Calculated properties

CeTeO₅ (C2/c) / r2SCAN / electron effective mass along the c axis: 8.3 m0 / effective mass of electrons along the crystallographic b axis: 14 m0
Ba₃LaZn₄ (P4/mmm) / r2SCAN / perceptual lightness L*: 82 / a* coordinate in CIELAB color space: -3 / yellowness (b*): 2 / CIELAB chroma C*: 4